compound	symmetry	system	method	remark	result
complex of one oxygen vacancy and 2 hydrogen atoms near the a-Al2O3/a-SiO2 interface	-	0.5 Å into the amorphous SiO2 from interface 1	HISS	one site in one model; the passivant doesn't stay bonded at the defect; includes a wider rearrangement of the stack; an unsure charge correction; the same calculation in HSE06 missed its lab check	transition level above valence band of amorphous Al2O3 (+4/+2) 2.45 eV
aqueous cleavage of the Si-O bond of Si(NH2)2(OH)-OSiH3 (a cluster model of silicon oxynitride) by HO2⁻ (keeping its O-O bond)	-	3 further explicit waters, etchant at 1 mol/L, an alternative to the lowest path found, associative path	ωB97M-V/C-PCM//B3LYP-D4	this method missed its lab check	Gibbs energy barrier at 25 °C (largest rise from the reactants or any minimum reached first) 47.4 kJ/mol
amorphous In-Zn mixed oxide with a molar In-to-Zn ratio of 1:5	-	O atom (bonded to 1 In and 3 Zn; 3.41 Å from the defect) at an O vacancy holding one H (charge +1; as H on metal; the missing O was bonded to 1 In and 3 Zn; nearest metals Zn at 2.1 Å, Zn at 2.2 Å, Zn at 2.4 Å, In at 2.4 Å and Zn at 3.1 Å)	r2SCAN meta-GGA	not checked against measurements; a learned potential made the glass; without the cell's charged background, about 0.2 eV higher per unit of positive charge; with the core hole its sign may differ	initial-state O 1s binding-energy shift (relative to its element's mean in the defect-free film) 0.06 eV; initial-state O 1s binding-energy shift (relative to the same atom without the defect) -0.15 eV
wurtzite GaN co-doped with Zn (8.33% of cation sites) and Zr (8.33% of cation sites)	-	(0001) film at +2% biaxial strain, one quasi-random Ga40Zn4Zr4N48 cell, single domain	r2SCAN meta-GGA	not checked against measurements	elastic constant C11 295 GPa; elastic constant C12 108 GPa; elastic constant C13 95 GPa; elastic constant C33 296 GPa; elastic constant C44 89 GPa
glassy InGaZnO4	-	O vacancy with one H 2.5 Å away (charge 0; as H on metal; the missing O was bonded to 2 In and 2 Zn; the metals nearest to the vacant site are In at 2.3 Å, Zn at 2.4 Å, Zn at 2.4 Å, In at 2.8 Å and Zn at 2.9 Å)	r2SCAN meta-GGA	not checked against measurements; a learned potential made the glass; it may ionize in a larger cell; this form is never the stable one in HSE06	standard deviation of the whole ESR pattern from In, Ga and H hyperfine splittings 538.6 mT; standard deviation of the whole ESR pattern from In, Ga and H hyperfine splittings (without the nucleus that adds most) 51.7 mT; participation ratio of the spin (as a share of a cell of about 170 atoms) 0.060
fluorinated (-111) surface of monoclinic ZrO2 with 18.0 F atoms per nm²	-	reaction Zr* + F* + HI(g) → ZrI* + HF(g) at a top Zr atom (originally bonded to 6 F; already out on the surface, 6.4 Å from its lattice site), in a rebuilt form of the surface, 1.33 nm² cell	HSE06-D3(BJ)//r2SCAN+rVV10	not checked against measurements; the surface has many rebuilt forms, and lower ones may exist; the surface is metastable, as it has a lower form	reaction energy of the ligand's uptake 0.17 eV
non-crystalline In–Ga–Zn oxide with [In]:[Ga]:[Zn] = 2:1:3	-	O atom (neighbours In at 2.16 Å (which has 6 O), In at 2.17 Å (6 O), In at 2.19 Å (5 O), In at 2.20 Å (5 O); 2.98 Å from the defect) at an O vacancy (charge +2; the missing O was bonded to 2 In and 2 Zn; nearest metals In at 2.3 Å, In at 2.6 Å, Zn at 2.7 Å, Zn at 3.0 Å and Zn at 3.1 Å)	LAK ΔSCF on r2SCAN geometries	not checked against measurements; a learned potential made the glass; without the cell's charged background, about 0.2 eV higher per unit of positive charge	core-level O 1s binding-energy shift (relative to its element's mean in the defect-free film) 0.49 eV
clean In0.5Ga0.5As(110)	-	Cl atom (bonded to Ga of the surface) of reacted SiCl4 (split into Cl3Si (on As) and Cl (on Ga)), coverage 0.69 per nm²	PBEsol ΔSCF on r2SCAN+rVV10 geometries	not checked against measurements; the alloy is an ordered stand-in; other products may be lower	core-level Cl 2p3/2 binding-energy shift (relative to Cl bonded to Si in gaseous SiCl4) -3.90 eV
initially adsorbate-free W(110) slab with F added at an areal density of 7.1 nm⁻²	-	recoil ejection of WF2 from the surface, kick along the outward normal to the group WF2 as a whole with ligands that it shared with its neighbours, which has 10 W-W and 3 F-W bonds to the surface and whose W lies 1.55 Å below the highest atom, 0.85 nm² cell at 0 K, one trajectory after a recoil of 12.25 eV	r2SCAN molecular dynamics	-	greatest force pulling the WF2 back 5.21 eV/Å; rise of the WF2 at the greatest force 0.520 Å; angle of its flight from the normal (as the WF2 comes clear) 34 degrees; kinetic energy of its lateral motion (as the WF2 comes clear) 0.30 eV; kinetic energy of its rotation and vibration (as the WF2 comes clear) 0.31 eV; kinetic energy of the slab (as the WF2 comes clear) 1.21 eV
zinc-blende ZnS	-	Al incorporated on the Zn sublattice paired with a H interstitial, in its lowest form at each charge	r2SCAN meta-GGA	not checked against measurements	lowest principal value of the elastic dipole (positive if it expands the crystal) (charge 0) -1.5 eV; middle principal value of the elastic dipole (positive if it expands the crystal) (charge 0) 2.1 eV; highest principal value of the elastic dipole (positive if it expands the crystal) (charge 0) 2.1 eV
Si(100)-(2×1), with one H on each dimer atom	-	etch step (*Si)2(*SiH)Si• + COF2(g) → (*Si)2(*SiH)SiF + COF(g) (the dangling bond taking F from COF2), 1.18 nm² cell	r2SCAN+rVV10	its k-points omit Γ, so the gap may be too wide	lowest unoccupied level of the slab (after the step, with any gaseous product gone, relative to vacuum) -3.79 eV
amorphous Ga-Zn mixed oxide with a molar Ga-to-Zn ratio of 1:2	-	Ga atom (bonded to 4 O at 1.84 to 1.89 Å), defect-free, quenched sample 6	r2SCAN with semicore states	such values missed their lab check; a learned potential made the glass	quadrupole coupling C_Q of ⁷¹Ga 18.2 MHz
alpha-aluminum(III) oxide	-	Cl incorporated on the O sublattice paired with Zn incorporated on the Al sublattice, charge +1, spin 1/2, about C1 symmetry, nucleus: Al with 6 O at 1.82 to 2.01 Å, 1.87 Å from the atom with the most spin	r2SCAN on HSE06 geometries	-	quadrupole coupling eQVzz/h of ²⁷Al -2.88 MHz; net spin on the atom (in its Voronoi cell) -0.008 electrons
Cu(dmap)2 adsorbed on Al/Cu-terminated θ-CuAl2(101)	-	dmap: 1-dimethylamino-2-propoxide	rev-vdW-DF2	this method missed its lab check on binding energies; a bond is so stretched that an adsorbate may be little more than its pieces; some starts fell apart, so it may be short-lived	harmonic free energy of adsorption at 10 Pa (200 °C) -2.69 eV; harmonic free energy of adsorption at 10 Pa (300 °C) -2.40 eV; harmonic free energy of adsorption at 10 Pa (400 °C) -2.12 eV
(101)-oriented α-cristobalite SiO2 with a single-silanol surface concentration of 4.9 × 10¹⁴ cm⁻²	-	Sn atom (bonded to 2 Cl, and to O of the surface) of intact adsorbed SnCl2, coverage 0.61 per nm²	r2SCAN ΔSCF on r2SCAN+rVV10 geometries	not checked against measurements	core-level Sn 3d5/2 binding-energy shift (relative to Sn bonded to 2 Cl in gaseous SnCl2) -1.03 eV; initial-state part of the Sn 3d5/2 shift (relative to Sn bonded to 2 Cl in gaseous SnCl2) -0.30 eV; final-state (screening) part of the Sn 3d5/2 shift (relative to Sn bonded to 2 Cl in gaseous SnCl2) -0.73 eV
interstitial hydrogen in amorphous indium tin oxide (In:Sn = 5:1)	-	155-atom sample no. 5	HSE06 (relaxed in HSE06) + transition-state theory with r2SCAN prefactors	a learned potential made the glass; the activation energy is too high, to judge by measurements on In-Ga-Zn oxides	log10 of the defect's diffusivity in cm²/s (charge +1, at 100 °C) -18.2; log10 of the defect's diffusivity in cm²/s (charge +1, at 200 °C) -14.9; log10 of the defect's diffusivity in cm²/s (charge +1, at 300 °C) -12.7; log10 of the defect's diffusivity in cm²/s (charge +1, at 400 °C) -11.2
amorphous Ga-Zn oxide (Ga:Zn = 1:1)	-	Ga atom (bonded to 4 O; 3.29 Å from the defect) at an O vacancy holding two H (charge 0; as two H on metals; the missing O was bonded to 2 Ga and 1 Zn; nearest metals Ga at 1.7 Å, Ga at 2.9 Å, Ga at 3.1 Å, Zn at 3.6 Å and Ga at 3.7 Å)	r2SCAN meta-GGA	such values missed their lab check; a learned potential made the glass; includes a lasting rearrangement of the glass	quadrupole coupling C_Q of ⁷¹Ga 13.2 MHz; field-gradient asymmetry η 0.45
α-gallium mononitride	-	F incorporated on the N sublattice paired with In incorporated on the Ga sublattice, charge +1, spin 1/2, about Cs symmetry	r2SCAN on HSE06 geometries	this charge is never the stable one	net spin on all the F atoms 0.13 electrons; net spin on all the Ga atoms 0.15 electrons; net spin on all the In atoms 0.31 electrons; net spin on all the N atoms 0.41 electrons
B4C	Cm	Se on C's site, on the 2a site with 6 B neighbours at a mean 1.74 Å	HSE06 hybrid DFT	the host's gap may be too narrow	transition level above valence band (+2/0) 1.98 eV; transition level below conduction band (+2/0) 1.82 eV; transition level above valence band (0/-2) 3.19 eV; transition level below conduction band (0/-2) 0.62 eV
protolytic elimination of CH4 from In(CH3)2F + HF to form In(CH3)F2 in the gas phase	-	-	CCSD(T)//ωB97X-D3(BJ)	the same calculation in ωB97M-V missed its lab check on activation energies; its basis overbinds saddles with such heavy atoms, so the barrier is probably too low	activation enthalpy at 298 K (from separated reactants, singlet path) 34.1 kJ/mol
ZB indium monophosphide	-	Bi incorporated on the In sublattice, charge 0, atom: In with 4 P at 2.54 to 2.56 Å, 4.2 Å from the defect	r2SCAN ΔSCF	such values missed their lab check, which had only other elements; one k-point can split like atoms by about 0.3 eV	core-level In 3d binding-energy shift (relative to the perfect crystal) -0.02 eV; initial-state part of the In 3d shift (relative to the perfect crystal) 0.00 eV; final-state (screening) part of the In 3d shift (relative to the perfect crystal) -0.02 eV
β-phase Si3N4 (0001) surface with areal densities of 6.0 NH2/nm² and 6.0 NH/nm²	-	band of the C-H stretch of CH3 bonded to N (mixed with the antisymmetric C-H stretch of CH3 bonded to N; the higher in wavenumber of 2 such; 2 modes per cell) at the reacting site before the step N-Hf(NH2)(NMe2)2* + NH3 → N-Hf(NH2)2(NMe2)* + HNMe2 (earlier: Hf(NMe2)4 binds at N-H and loses NMe2 as HNMe2, then NH3 replaces the grafted group's NMe2 with NH2, releasing HNMe2), 1.5 nm² cell	DFT (PBEsol)	not checked against measurements	infrared intensity (per cell, field normal to the surface) 9.9 km/mol
TiN(100) slab, bare before N was replaced by 3 F at 5.6 per nm²	-	recoil ejection of F from the surface, kick along the outward normal to the F atom, which has 3 F-Ti bonds to the surface and lies 2.81 Å below the highest atom, 0.71 nm² cell at 0 K, one trajectory after a recoil of 10.77 eV	r2SCAN molecular dynamics	-	kinetic energy of the F along the normal (at 5.21 fs) 10.11 eV; kinetic energy of the F along the normal (at 10.69 fs) 8.72 eV; kinetic energy of the F along the normal (at 15.65 fs) 7.10 eV; kinetic energy of the F along the normal (at 22.46 fs) 5.13 eV; kinetic energy of the F along the normal (at 30.44 fs) 3.84 eV; kinetic energy of the F along the normal (at 37.9 fs) 3.28 eV
2H-MoSe2:Sb (P63/mmc, [Sb] = 6.7×10²⁰ cm⁻³, 2.08% of Se sites)	-	bulk layered crystal, periodic array of neutral dopants, at the undoped r2SCAN+rVV10 lattice, no spin-orbit coupling	HSE06 on r2SCAN+rVV10 geometries	this method missed its lab check; the sampled k-points may miss some valleys	optical effective mass of the holes 0.986 m_e; unscreened plasma energy 0.970 eV
non-crystalline In–Ga–Zn oxide with [In]:[Ga]:[Zn] = 1:1:4	-	O atom (of a hydroxyl; neighbours Ga at 1.87 Å (which has 4 O), Ga at 1.94 Å (5 O); H at 0.990 Å; 0.99 Å from the defect) at interstitial H (charge +1; as a hydroxyl; nearest metals Zn at 2.3 Å, Ga at 2.4 Å, Zn at 2.5 Å, Ga at 2.6 Å and Zn at 3.1 Å)	r2SCAN meta-GGA	not checked against measurements; a learned potential made the glass; includes a lasting rearrangement of the glass; without the cell's charged background, about 0.2 eV higher per unit of positive charge; with the core hole its sign may differ	initial-state O 1s binding-energy shift (relative to its element's mean in the defect-free film) 0.90 eV; initial-state O 1s binding-energy shift (relative to the same atom without the defect) 0.96 eV
interstitial Pd in amorphous Ta50C25N25	-	relaxed from the largest voids, mean over sites	r2SCAN meta-GGA	a learned potential made the glass	Bader charge of Pd (at rest) -0.49 e; Bader volume of Pd (at rest) 16.3 Å³; magnetic moment of Pd (at rest) 0 μB; distance from Pd to its nearest atom (at rest) 2.19 Å
Si2N2O/Si(001) interface with a nearby oxygen vacancy	-	4.0 Å into the amorphous Si2N2O from interface 1, at a site bonded to 2 Si	r2SCAN meta-GGA	one site in one model; the same calculation in HSE06 missed its lab check	effective correlation energy U (charge +1) -1.37 eV
a single Al adatom on Rh(111)	-	-	RPBE	the same calculation in r2SCAN+rVV10 missed its lab check on barriers	hopping diffusion barrier in the easiest direction 0.188 eV
gaseous WHCp2F	-	-	ωB97X-D3(BJ)	-	dipole moment 3.41 D
amorphous In-Ga oxide (In:Ga = 1:1)	-	O atom (bonded to 2 In and 1 Ga at 1.83 to 2.14 Å), defect-free, quenched sample 6	r2SCAN with semicore states	such values missed their lab check; a learned potential made the glass	quadrupole coupling C_Q of ¹⁷O 4.24 MHz
HfC	Fm-3m	Fe migration by the vacancy mechanism, on Hf's site, paired with a vacancy of Hf	optB86b-vdW on r2SCAN geometries	the same calculation in r2SCAN missed its lab check; a lower path may be missing	activation energy of diffusion at a fixed vacancy concentration 2.85 eV
zincite (zinc monoxide)	-	Li incorporated on the Zn sublattice paired with a Li interstitial, charge 0, Cs symmetry, local vibrational mode: the highest of 8, shared by the defect's Li and Li	PBEsol at r2SCAN's lattice	its lab check passed, but had no case like this; the structure may be metastable in r2SCAN	harmonic wavenumber 687 cm-1